Simulation summary

HSE06 + SOC gives electrons in V2Te2O9 (Fdd2) (remark: The electrons are so heavy that they may hop rather than move in bands, which the calculation assumes) a thermopower at 600 K for a doping level of 1e+18 cm⁻³ of -785 μV/K, a thermopower at 600 K for a doping level of 1e+19 cm⁻³ of -587 μV/K, a thermopower at 600 K for a doping level of 1e+20 cm⁻³ of -388 μV/K and a thermopower at 600 K for a doping level of 1e+21 cm⁻³ of -191 μV/K.
HSE06 + SOC predicts that electrons as charge carriers in monoclinic ordered Ta0.25Nb0.75VO5 (Pm) has a thermopower at 600 K for a doping level of 1e+18 cm⁻³ of -605 μV/K, a thermopower at 600 K for a doping level of 1e+19 cm⁻³ of -408 μV/K, a thermopower at 600 K for a doping level of 1e+20 cm⁻³ of -221 μV/K and a thermopower at 600 K for a doping level of 1e+21 cm⁻³ of -75 μV/K.
HSE06 + SOC predicts that electrons as charge carriers in thortveitite-type cadmium pyrovanadate has a thermopower at 600 K for a doping level of 1e+18 cm⁻³ of -724 μV/K, a thermopower at 600 K for a doping level of 1e+19 cm⁻³ of -526 μV/K, a thermopower at 600 K for a doping level of 1e+20 cm⁻³ of -330 μV/K and a thermopower at 600 K for a doping level of 1e+21 cm⁻³ of -154 μV/K.
HSE06 + SOC gives electrons as charge carriers in trigonal AlSiTe3 (P-31m) a thermopower at 600 K for a doping level of 1e+18 cm⁻³ of -603 μV/K, a thermopower at 600 K for a doping level of 1e+19 cm⁻³ of -406 μV/K, a thermopower at 600 K for a doping level of 1e+20 cm⁻³ of -220 μV/K and a thermopower at 600 K for a doping level of 1e+21 cm⁻³ of -84 μV/K.
HSE06 + SOC gives valence-band holes in monoclinic ordered AuSe0.5S0.5 (Cm) a thermopower at 600 K for a doping level of 1e+18 cm⁻³ of 458 μV/K, a thermopower at 600 K for a doping level of 1e+19 cm⁻³ of 399 μV/K, a thermopower at 600 K for a doping level of 1e+20 cm⁻³ of 215 μV/K and a thermopower at 600 K for a doping level of 1e+21 cm⁻³ of 76 μV/K.
r2SCAN + SOC predicts that electrons in marcasite-type RuP2 (Pnnm) (remark: The undoped crystal's own electrons and holes change the coefficient by 10 μV/K or more up to 10¹⁸ per cm³ at 600 K and up to 10¹⁹ at 900 K, and the second set's often at heavier doping and lower temperature too. Those values, of which some even have their sign reversed, hang on the gap, and on giving electrons and holes the same relaxation time. r2SCAN usually makes a gap too narrow. HSE06 gives these bands a gap of 1.05 eV) has a thermopower at 600 K for a doping level of 1e+18 cm⁻³ of -474 μV/K, a thermopower at 600 K for a doping level of 1e+19 cm⁻³ of -420 μV/K, a thermopower at 600 K for a doping level of 1e+20 cm⁻³ of -230 μV/K and a thermopower at 600 K for a doping level of 1e+21 cm⁻³ of -83 μV/K.
r2SCAN + SOC gives electrons as charge carriers in orthorhombic Sb2O2(SO4) (P21212) a thermopower at 600 K for a doping level of 1e+18 cm⁻³ of -711 μV/K, a thermopower at 600 K for a doping level of 1e+19 cm⁻³ of -513 μV/K, a thermopower at 600 K for a doping level of 1e+20 cm⁻³ of -319 μV/K and a thermopower at 600 K for a doping level of 1e+21 cm⁻³ of -148 μV/K.
r2SCAN + SOC gives valence-band holes in orthorhombic Cu2SiS3 (Cmc21) a thermopower at 600 K for a doping level of 1e+18 cm⁻³ of 638 μV/K, a thermopower at 600 K for a doping level of 1e+19 cm⁻³ of 440 μV/K, a thermopower at 600 K for a doping level of 1e+20 cm⁻³ of 251 μV/K and a thermopower at 600 K for a doping level of 1e+21 cm⁻³ of 115 μV/K.
r2SCAN + SOC predicts that electrons in Ag2SiO3 (P212121) (remark: The undoped crystal's own electrons and holes change the coefficient by 10 μV/K or more up to 10¹⁸ per cm³ at 900 K, and the second set's often at heavier doping and lower temperature too. Those values hang on the gap, and on giving electrons and holes the same relaxation time. r2SCAN usually makes a gap too narrow. HSE06 gives these bands a gap of 2.00 eV) has a thermopower at 600 K for a doping level of 1e+18 cm⁻³ of -496 μV/K, a thermopower at 600 K for a doping level of 1e+19 cm⁻³ of -300 μV/K and a thermopower at 600 K for a doping level of 1e+20 cm⁻³ of -126 μV/K.
HSE06 + SOC predicts that valence-band holes in antifluorite dilithium telluride has a thermopower at 600 K for a doping level of 1e+18 cm⁻³ of 606 μV/K, a thermopower at 600 K for a doping level of 1e+19 cm⁻³ of 408 μV/K, a thermopower at 600 K for a doping level of 1e+20 cm⁻³ of 219 μV/K and a thermopower at 600 K for a doping level of 1e+21 cm⁻³ of 81 μV/K.
HSE06 + SOC predicts that electrons in K3BP2 (C2/c) has a thermopower at 600 K for a doping level of 1e+18 cm⁻³ of -642 μV/K, a thermopower at 600 K for a doping level of 1e+19 cm⁻³ of -444 μV/K, a thermopower at 600 K for a doping level of 1e+20 cm⁻³ of -253 μV/K and a thermopower at 600 K for a doping level of 1e+21 cm⁻³ of -87 μV/K.
r2SCAN + SOC gives electrons in Ba3Ta2S8 (P2/m) (remark: The undoped crystal's own electrons and holes change the coefficient by 10 μV/K or more up to 10¹⁸ per cm³ at 900 K, and the second set's often at heavier doping and lower temperature too. Those values hang on the gap, and on giving electrons and holes the same relaxation time. r2SCAN usually makes a gap too narrow. HSE06 gives these bands a gap of 1.36 eV) a thermopower at 600 K for a doping level of 1e+18 cm⁻³ of -505 μV/K, a thermopower at 600 K for a doping level of 1e+19 cm⁻³ of -310 μV/K, a thermopower at 600 K for a doping level of 1e+20 cm⁻³ of -134 μV/K and a thermopower at 600 K for a doping level of 1e+21 cm⁻³ of -18 μV/K.
r2SCAN + SOC predicts that electrons as charge carriers in monoclinic ZnSnSbP (Cc) (remark: The undoped crystal's own electrons and holes change the coefficient by 10 μV/K or more up to 10¹⁸ per cm³ at 900 K, and the second set's often at heavier doping and lower temperature too. Those values hang on the gap, and on giving electrons and holes the same relaxation time. r2SCAN usually makes a gap too narrow. HSE06 gives these bands a gap of 0.91 eV) has a thermopower at 600 K for a doping level of 1e+18 cm⁻³ of -461 μV/K, a thermopower at 600 K for a doping level of 1e+19 cm⁻³ of -287 μV/K, a thermopower at 600 K for a doping level of 1e+20 cm⁻³ of -161 μV/K and a thermopower at 600 K for a doping level of 1e+21 cm⁻³ of -78 μV/K.
r2SCAN + SOC gives holes in Ca2ZnO3 (Cmc21) a thermopower at 600 K for a doping level of 1e+18 cm⁻³ of 809 μV/K, a thermopower at 600 K for a doping level of 1e+19 cm⁻³ of 610 μV/K, a thermopower at 600 K for a doping level of 1e+20 cm⁻³ of 412 μV/K and a thermopower at 600 K for a doping level of 1e+21 cm⁻³ of 210 μV/K.
HSE06 + SOC gives holes in BaSr(SeO3)2 (R-3) a thermopower at 600 K for a doping level of 1e+18 cm⁻³ of 709 μV/K, a thermopower at 600 K for a doping level of 1e+19 cm⁻³ of 511 μV/K, a thermopower at 600 K for a doping level of 1e+20 cm⁻³ of 314 μV/K and a thermopower at 600 K for a doping level of 1e+21 cm⁻³ of 131 μV/K.
HSE06 + SOC gives electrons as charge carriers in monoclinic BaSnGeO5 (C2/c) a thermopower at 600 K for a doping level of 1e+18 cm⁻³ of -447 μV/K, a thermopower at 600 K for a doping level of 1e+19 cm⁻³ of -254 μV/K and a thermopower at 600 K for a doping level of 1e+20 cm⁻³ of -93 μV/K.
r2SCAN + SOC gives valence-band holes in trigonal Ca2In2S5 (P-3m1) (remark: The undoped crystal's own electrons and holes change the coefficient by 10 μV/K or more up to 10¹⁸ per cm³ at 900 K, and the second set's often at heavier doping and lower temperature too. Those values hang on the gap, and on giving electrons and holes the same relaxation time. r2SCAN usually makes a gap too narrow. HSE06 gives these bands a gap of 1.64 eV) a thermopower at 600 K for a doping level of 1e+18 cm⁻³ of 634 μV/K, a thermopower at 600 K for a doping level of 1e+19 cm⁻³ of 436 μV/K, a thermopower at 600 K for a doping level of 1e+20 cm⁻³ of 243 μV/K and a thermopower at 600 K for a doping level of 1e+21 cm⁻³ of 67 μV/K.
HSE06 + SOC predicts that electrons as charge carriers in cubic BaPtSi (P213) has a thermopower at 600 K for a doping level of 1e+18 cm⁻³ of 13 μV/K, a thermopower at 600 K for a doping level of 1e+19 cm⁻³ of 13 μV/K, a thermopower at 600 K for a doping level of 1e+20 cm⁻³ of 12 μV/K and a thermopower at 600 K for a doping level of 1e+21 cm⁻³ of 4 μV/K.
HSE06 + SOC gives valence-band holes in rhombohedral ScAl2CON (R-3m) a thermopower at 600 K for a doping level of 1e+18 cm⁻³ of 578 μV/K, a thermopower at 600 K for a doping level of 1e+19 cm⁻³ of 380 μV/K, a thermopower at 600 K for a doping level of 1e+20 cm⁻³ of 182 μV/K and a thermopower at 600 K for a doping level of 1e+21 cm⁻³ of 30 μV/K.
r2SCAN + SOC gives valence-band holes in triclinic BiCuS (P1) (remark: The undoped crystal's own electrons and holes change the coefficient by 10 μV/K or more up to 10²¹ per cm³ at 300 K, up to 10²¹ at 600 K and up to 10²¹ at 900 K, and the second set's often at heavier doping and lower temperature too. Those values, of which some even have their sign reversed, hang on the overlap, and on giving electrons and holes the same relaxation time. r2SCAN can close a real gap. HSE06 gives these bands no gap) a thermopower at 600 K for a doping level of 1e+18 cm⁻³ of 2 μV/K, a thermopower at 600 K for a doping level of 1e+19 cm⁻³ of 2 μV/K, a thermopower at 600 K for a doping level of 1e+20 cm⁻³ of 6 μV/K and a thermopower at 600 K for a doping level of 1e+21 cm⁻³ of 27 μV/K.
HSE06 + SOC gives valence-band holes in monoclinic NaSbP2S6 (P21) a thermopower at 600 K for a doping level of 1e+18 cm⁻³ of 718 μV/K, a thermopower at 600 K for a doping level of 1e+19 cm⁻³ of 520 μV/K, a thermopower at 600 K for a doping level of 1e+20 cm⁻³ of 324 μV/K and a thermopower at 600 K for a doping level of 1e+21 cm⁻³ of 147 μV/K.
r2SCAN + SOC gives electrons as charge carriers in monoclinic ScTaO4 (scandium orthotantalate) (C2/c) a thermopower at 600 K for a doping level of 1e+18 cm⁻³ of -725 μV/K, a thermopower at 600 K for a doping level of 1e+19 cm⁻³ of -527 μV/K, a thermopower at 600 K for a doping level of 1e+20 cm⁻³ of -332 μV/K and a thermopower at 600 K for a doping level of 1e+21 cm⁻³ of -161 μV/K.
HSE06 + SOC gives holes in Sb2Se3 (P21/m) a thermopower at 600 K for a doping level of 1e+18 cm⁻³ of 398 μV/K, a thermopower at 600 K for a doping level of 1e+19 cm⁻³ of 243 μV/K, a thermopower at 600 K for a doping level of 1e+20 cm⁻³ of 85 μV/K and a thermopower at 600 K for a doping level of 1e+21 cm⁻³ of 63 μV/K.
HSE06 + SOC gives electrons as charge carriers in orthorhombic Cs2SnAs2 (Ibam) a thermopower at 600 K for a doping level of 1e+18 cm⁻³ of -700 μV/K, a thermopower at 600 K for a doping level of 1e+19 cm⁻³ of -503 μV/K, a thermopower at 600 K for a doping level of 1e+20 cm⁻³ of -314 μV/K and a thermopower at 600 K for a doping level of 1e+21 cm⁻³ of -137 μV/K.